First-principles data

HSE06 run on V_O + N near the interface of a-HfO2 on a-InGaZn4O7, depth in a-HfO2 = 0.2 Å, relative to interface 1 (remark: one site in one model; the glass itself may hold the carrier; includes a wider rearrangement of the stack; this method missed its lab check) finished: transition level above valence band of amorphous InGaZn4O7 (+2/-1) = 2.09 eV, transition level above valence band of amorphous InGaZn4O7 (+1/-1) = 2.00 eV